hydrogenated amorphous silicon, with 10% H (modelled as H12Si108), reaction Si-Si + NH3 → Si-NH2 + H-Si of one molecule with one Si-Si bond, at one 2.33 Å bond picked as typical, with the attacked Si bonded to 4 Si, and the leaving Si to 4 Si at angles of 98°, 99° and 102° to the bond / PBE0-D3(BJ) on r2SCAN+rVV10 geometries (remark: not checked against measurements; a learned potential made the glass; some cells of the glass have a lower form) / ΔE(free molecule + empty glass → pre-reaction complex): -0.18 eV
a-In2O3, O atom (bonded to 3 In; 2.81 Å from the defect) at interstitial H (charge -1; as H on metal; nearest metals In at 1.8 Å, In at 1.9 Å, In at 3.2 Å, In at 3.3 Å and In at 3.4 Å) / r2SCAN (remark: not checked against measurements; a learned potential made the glass; usually not the lowest form at this charge; includes a lasting rearrangement of the glass; without the cell's charged background, about 0.2 eV higher per unit of positive charge; with the core hole its sign may differ) / O 1s XPS binding energy shift (initial-state approximation) referenced to the mean of all O sites in the defect-free film: -0.53 eV / O 1s binding energy shift in the initial-state approximation, relative to the same atom without the defect: 0.01 eV